1. Ni5SiSe2 [I4/mmm, no. 139], two-dimensional (2D) nanosheet, 3 layers: rVV10 average DOS within approximately ±0.2 eV of the Fermi level 0.606 states/eV per atom